With PBEsol, we obtain for the band of the Se-H stretch of SeH bonded to Si (one mode per cell) at the reacting site after the step H2Se(g) → SeH* + H* (at the two atoms of one dimer (bare Si and bare Si)) on Si(001)-(2×1) surface terminated with chlorine except at the reaction site (2.4 nm² cell) (remark: not checked against measurements; the product may have lower forms; rough, from few k-points) an in-plane IR intensity per cell (x + y) of 110 km/mol.
With PBEsol, we obtain for the band of the Si-O stretch of OH bonded to Si (mixed with the motion of the slab's own bonds; the lower in wavenumber of 2 such; one mode per cell) at the reacting site before the step O-H* + Si2Cl6 → O-Si(SiCl3)Cl2* + HCl (SiCl3 = trichlorosilyl) on a-SiO2 terminated by OH at an areal density of 4.1 nm⁻² (1.5 nm² cell) (remark: not checked against measurements; one small patch, and a learned potential made the glass; less sure, as it couples to atoms that were held) an infrared intensity I_⊥ (per cell, field perpendicular to the surface plane) of 6.9 km/mol.